With HSE06 hybrid DFT, we obtain for a cobalt atom occupying an aluminum lattice site in AlN (aluminum nitride) (charge 0, spin 2, about Cs symmetry, nucleus: Al with 4 N at 1.88 to 1.90 Å, 3.09 Å from the atom with the most spin) (remark: the isotropic part lacks core polarization) a ²⁷Al isotropic hyperfine coupling constant of 1.45 MHz and an axial part b of the aluminum-27 hyperfine interaction (A∥ = A_iso + 2b) of 0.75 MHz.
Calculations on a complex of an yttrium atom occupying an aluminum lattice site and a carbon atom occupying an oxygen lattice site in corundum (alumina) (charge +1, spin 1/2, about C1 symmetry, nucleus: Al with 6 O at 1.84 to 1.97 Å, 2.88 Å from the atom with the most spin) with HSE06 hybrid DFT (remark: a lower, rearranged state exists; the isotropic part lacks core polarization) yield a ²⁷Al isotropic hyperfine coupling constant of 18.9 MHz and an axial part b of the aluminum-27 hyperfine interaction (A∥ = A_iso + 2b) of 1.76 MHz.